1. tetragonal ZnIrMg<sub>4</sub> (I4/m): DFT-HSE06 density of states within about 0.4 eV of the Fermi energy 0.368 states/eV per atom